According to r²SCAN on HSE06 geometries, the Y–Ga complex (Y_Hf–Ga_Hf) in HZO (space group Pc, monoclinic) (polar orthorhombic phase, Hf and Zr in alternate (001) planes, charge -1, spin 1/2, about C1 symmetry, nucleus: O with 2 Hf at 2.05 to 2.14 Å and 1 Zr at 2.16 Å, 4.98 Å from the atom with the most spin) (remark: a lower, rearranged state exists; in a test radical the isotropic part was over 25% off the all-electron value) has an isotropic ¹⁷O hyperfine coupling a of -5.68 MHz and an axial ¹⁷O hyperfine coupling b (A∥ = a + 2b) of -5.28 MHz.
At the RPBE//rev-vdW-DF2 level, the reaction PF3* → PF2* + F* on Ni/Si-terminated NiSi(010) (axes b < a < c) (remark: not checked against measurements) shows a reaction energy (each species adsorbed separately) of -0.96 eV.
According to HSE06 on r²SCAN geometries, amorphous Ge₂As₃Se₅ with one added Rh atom (E_F = (E_VBM + E_CBM)/2) (remark: not checked against measurements; a learned potential made the glass; no lower charge was tried; the guest binds to a flaw of the glass in some cells) has a most stable charge state of 1 e.
At the r2SCAN level, dissolved Rh in cubic trimolybdenum silicide (space group Pm-3n, cubic) (Δμ_i ≤ 0 and vacancy E_f ≥ 0 as the only bounds on the rich limits, no limits from other compounds) (remark: not checked against measurements) shows an equilibrium activation energy of diffusion as an interstitial, from its most stable site (Mo-rich) of 6.92 eV and an equilibrium activation energy of diffusion as an interstitial, from its most stable site (Si-rich) of 6.66 eV.
At the binary-encounter-Bethe (BEB) theory on G0W0 levels//ωB97X-D3(BJ) level, gaseous Pt(allyl)2 (name: bis(allyl)platinum) (remark: not checked against measurements) shows a peak total electron-impact ionization cross section of 24.7 Å² and an electron energy at the peak of the ionization cross section of 70 eV.
At the transition-state theory with Eckart tunneling on ωB97M-V//ωB97X-D3(BJ) level, the gas-phase reaction BCl(CH₃)₂ + HCl → BCl₂CH₃ + CH₄ (remark: this method missed its lab check on rates) shows a log10 of the rate constant in cm³ molecule⁻¹ s⁻¹ (100 °C, high-pressure limit) of -28.9, a log10 of the rate constant in cm³ molecule⁻¹ s⁻¹ (200 °C, high-pressure limit) of -25.7, a log10 of the rate constant in cm³ molecule⁻¹ s⁻¹ (300 °C, high-pressure limit) of -23.5 and a log10 of the rate constant in cm³ molecule⁻¹ s⁻¹ (400 °C, high-pressure limit) of -21.9.
According to rev-vdW-DF2, a heterobilayer of WS₂ stacked on polar α-In₂Se₃ (√7×√7 on 2×2 cells, rotated by 19°, the polar layer strained to fit, the polar layer's dipole away from WS2, which lies on its sixfold side) (remark: not checked against measurements) has an electrostatic potential step (vacuum above minus below) of -0.907 V.
According to HSE06, the Mg–Cd complex (Mg_Ga–Cd_Ga) in alpha-gallium(III) nitride (charge -1, spin 1/2, about Cs symmetry, nucleus: Mg with 4 N at 2.02 to 2.05 Å, part of the defect, 2.05 Å from the atom with the most spin) (remark: the isotropic part lacks core polarization) has a principal ²⁵Mg hyperfine value (smallest in size) of 2.61 MHz, a principal ²⁵Mg hyperfine value (middle in size) of 4.30 MHz and a principal ²⁵Mg hyperfine value (largest in size) of 4.42 MHz.